Simulation summary

Q: What does r2SCAN meta-GGA give for LiAg2Al [P4/mmm, No. 123] (+1.5% (001) biaxial strain)?
A: The softest optical mode frequency at q = 0 (negative if unstable) is 86.96 1/cm.

Task: estimate the DFT-LDA result for zhangpeishanite (BaFCl).
Answer: calculated lowest direct band-gap energy E_dir 5.145 eV

Task: estimate the EAM (force field) result for FePt2Pd [P4/mmm] (remark: not the ground state; without LO-TO splitting).
Answer: highest-frequency Γ mode without LO–TO splitting 219 1/cm

Task: estimate the GGA-PBE result for Au2Pb [Fd-3m] (remark: without LO-TO splitting).
Answer: highest-frequency Γ mode without LO–TO splitting 165 1/cm

Experimentally, unstrained CdCr2Se4 (spinel, Fd-3m) has a saturation moment per atom of 0.86 μB (4.2 K).
Q: What does HSE06 hybrid DFT give for spinel CdCr2Se4 [Fd-3m, No. 227] (uniaxially strained by +2% along [111])?
A: The net magnetization is 0.86 μB/atom.

Q: What does B3LYP give for Ag2Cu2OS [Cmm2] (-3% uniaxial strain along [100], other dimensions held)?
A: The calculated lowest direct band-gap energy E_dir is 2.229 eV.

Q: What does MACE-MPA-0 (machine-learned potential) give for Ir2CoNiSi4 [Pm]?
A: The atomic volume is 13.3 Å³ per atom.

Q: What does HSE06 hybrid DFT give for Mg2PCl [P-6m2, No. 187]?
A: The calculated lowest direct band-gap energy E_dir is 2.041 eV.